Cs2Cu2Cd2Se3S [Cm], +0.75% uniaxial strain along [100] by HSE06 hybrid DFT => volume 30.3 Å³/atom